Computed values

When a Ga atom (neighbours O at 1.85, 1.85 and 1.90 Å; H at 1.60 Å; nearest metal Zn at 3.05 Å; 1.6 Å from the defect) at an O vacancy holding one H (charge +1; as H on metal; the missing O was bonded to 1 Ga and 2 Zn; nearest metals Ga at 1.7 Å, Zn at 2.2 Å, Zn at 2.3 Å, Ga at 3.2 Å and Ga at 3.4 Å) in amorphous form of InGaZnO4 is calculated with r²SCAN ΔSCF (remark: not checked against measurements; a learned potential made the glass; without the cell's charged background, about 0.2 eV higher per unit of positive charge), the XPS chemical shift ΔEb of the Ga 2p level relative to its mean in the defect-free film is 0.07 eV.
We ran HSE06 ΔSCF on r²SCAN geometries on a Ga atom (with a share of the trapped electrons; neighbours O at 1.90, 1.92 and 1.95 Å; nearest metal Ga at 2.51 Å; 1.22 Å from the defect) at an O vacancy (charge 0; the missing O was bonded to 3 Ga; nearest metals Ga at 1.2 Å, Ga at 1.9 Å, Ga at 2.5 Å, Ga at 3.3 Å and Ga at 3.4 Å) in amorphous Ga2O3 (remark: not checked against measurements; a learned potential made the glass; includes a lasting rearrangement of the glass) and found that its XPS chemical shift ΔEb of the Ga 2p level relative to its mean in the defect-free film is -0.04 eV.